According to DFT-PBEsol, CaMgS2 [Fd-3m] has an atomic volume of 19.8 Å³/atom.
At the rigid-ion Morse (force field) level, TiSi2O6 [C222, no. 21] (biaxial ε∥ = +1%, (001) plane) shows an atomic volume of 15.6 Å³/atom.
At the DFT (LDA) level, Nb2Ru4CuAl3 [Amm2] shows an atomic volume of 13.9 Å³/atom.
At the PBE+U level, GaCo5Y3Eu2 [Cmcm, no. 63] shows an atomic volume of 20.8 Å³/atom.